Computed values

Calculations on Pt$_3$Ag$_2$ [P$\bar{3}$m1, No. 164] with r2SCAN yield a lightness in the CIE L*a*b* color space of 84, a CIE a* of 2, a CIELAB b* of 7 and a CIELAB chroma C* of 7. With r2SCAN, we obtain for SrMg$_2$Ga$_6$ [Immm, No. 71] a lightness in the CIE L*a*b* color space of 83, a CIE a* of -2, a CIELAB b* of -1 and a CIELAB chroma C* of 2. Calculations on In$_{12}$Sn$_6$Bi [R$\bar{3}$m, No. 166] with r2SCAN yield a lightness in the CIE L*a*b* color space of 92, a CIE a* of 1, a CIELAB b* of 0.00 and a CIELAB chroma C* of 1. With r2SCAN, we obtain for MgTa$_2$Ir$_3$ [P4/mmm, No. 123] a lightness in the CIE L*a*b* color space of 77, a CIE a* of 1, a CIELAB b* of -3 and a CIELAB chroma C* of 3. With r2SCAN, we obtain for TaCoIr2 [P4/mmm] a lightness in the CIE L*a*b* color space of 79, a CIE a* of 1, a CIELAB b* of -4 and a CIELAB chroma C* of 4. Calculations on HfPt$_9$Al$_2$ [P4/mmm, No. 123] with r2SCAN yield a lightness in the CIE L*a*b* color space of 82, a CIE a* of -1, a CIELAB b* of -2 and a CIELAB chroma C* of 2. Calculations on CaPdZnGa [R3m, No. 160] with r2SCAN yield a lightness in the CIE L*a*b* color space of 84, a CIE a* of 0.00, a CIELAB b* of 20 and a CIELAB chroma C* of 20. With r2SCAN, we obtain for Ni3Cu [Imm2] a lightness in the CIE L*a*b* color space of 85, a CIE a* of 0.00, a CIELAB b* of 5 and a CIELAB chroma C* of 5. With r2SCAN, we obtain for Sc$_6$GeAs$_5$ [C2/m, No. 12] a lightness in the CIE L*a*b* color space of 68, a CIE a* of -1, a CIELAB b* of -1 and a CIELAB chroma C* of 2. With r2SCAN, we obtain for La$_2$Ag$_4$Zn$_3$Ga [P$\bar{4}$m2, No. 115] a lightness in the CIE L*a*b* color space of 85, a CIE a* of -3, a CIELAB b* of 7 and a CIELAB chroma C* of 7. Calculations on GdPdSn [Pnma, No. 62] with r2SCAN yield a lightness in the CIE L*a*b* color space of 72, a CIE a* of 2, a CIELAB b* of 5 and a CIELAB chroma C* of 6. With r2SCAN, we obtain for CuCoSe$_6$ [P$\bar{1}$, No. 2] a lightness in the CIE L*a*b* color space of 71, a CIE a* of 0.00, a CIELAB b* of 1 and a CIELAB chroma C* of 1. Calculations on V$_2$MoCr$_3$ [Cmmm, No. 65] with r2SCAN yield a lightness in the CIE L*a*b* color space of 81, a CIE a* of -2, a CIELAB b* of -1 and a CIELAB chroma C* of 2. Calculations on BaMgGa2Sn2 [P-3m1] with r2SCAN yield a lightness in the CIE L*a*b* color space of 85, a CIE a* of -3, a CIELAB b* of 0.00 and a CIELAB chroma C* of 3. Calculations on La3Zn2Ge4 [C2/m] with r2SCAN yield a lightness in the CIE L*a*b* color space of 76, a CIE a* of 1, a CIELAB b* of -2 and a CIELAB chroma C* of 2. With r2SCAN, we obtain for TaVWMo$_3$ [P2$_1$/m, No. 11] a lightness in the CIE L*a*b* color space of 81, a CIE a* of 1, a CIELAB b* of 0.00 and a CIELAB chroma C* of 1. Calculations on MgHf2Rh2 [P4/mbm] with r2SCAN yield a lightness in the CIE L*a*b* color space of 72, a CIE a* of -3, a CIELAB b* of -3 and a CIELAB chroma C* of 4. With r2SCAN, we obtain for La$_4$MgGa$_3$ [P4/mmm, No. 123] a lightness in the CIE L*a*b* color space of 81, a CIE a* of -1, a CIELAB b* of -3 and a CIELAB chroma C* of 3. Calculations on ZrRuAl2 [P4/mmm] with r2SCAN yield a lightness in the CIE L*a*b* color space of 68, a CIE a* of 2, a CIELAB b* of -5 and a CIELAB chroma C* of 6. Calculations on Mn$_3$GeC [I4/mcm, No. 140] with r2SCAN yield a lightness in the CIE L*a*b* color space of 77, a CIE a* of 1, a CIELAB b* of 7 and a CIELAB chroma C* of 7. Calculations on Rh$_2$Ge$_3$ [C2/m, No. 12] with r2SCAN yield a lightness in the CIE L*a*b* color space of 76, a CIE a* of -1, a CIELAB b* of 3 and a CIELAB chroma C* of 3. Calculations on Ti4Cu2O [Fd-3m] with r2SCAN yield a lightness in the CIE L*a*b* color space of 77, a CIE a* of 0.00, a CIELAB b* of -2 and a CIELAB chroma C* of 2. With r2SCAN, we obtain for ErIrGe [Pnma, No. 62] a lightness in the CIE L*a*b* color space of 71, a CIE a* of -2, a CIELAB b* of 0.00 and a CIELAB chroma C* of 2. With r2SCAN, we obtain for Ta$_2$RhAu [Pmmm, No. 47] a lightness in the CIE L*a*b* color space of 81, a CIE a* of -1, a CIELAB b* of 7 and a CIELAB chroma C* of 7.